At the DFT (r2SCAN) level, an O atom (bonded to 1 In and 2 Ga; 3.57 Å from the defect) at an O vacancy holding two H (charge +2; as one H on metal and a hydroxyl; the missing O was bonded to 1 In and 2 Zn; nearest metals Zn at 1.9 Å, Zn at 2.0 Å, In at 2.1 Å, In at 3.3 Å and Ga at 3.4 Å) in amorphous InGaZnO_x (In/Ga/Zn molar ratio 3/1/2) (remark: not checked against measurements; a learned potential made the glass; without the cell's charged background, about 0.2 eV higher per unit of positive charge; with the core hole its sign may differ) shows an initial-state O 1s binding-energy shift (relative to its element's mean in the defect-free film) of 0.17 eV and an initial-state O 1s binding-energy shift (relative to the same atom without the defect) of 0.01 eV.

At the RPBE level, interfacial Pd in the Ru(0001)/bcc-Ta(110) coincidence-lattice supercell (area per solute 0.76 nm², surface cell ratio 6:5, relative rotation 19.5°, residual Ta strain 0.2% / -1.8%) (remark: not checked against measurements; an idealized interface, with no sites tried inside the Ta) shows a segregation energy from a substitutional site in bulk Ru (negative if bound) (most stable site) of -0.47 eV.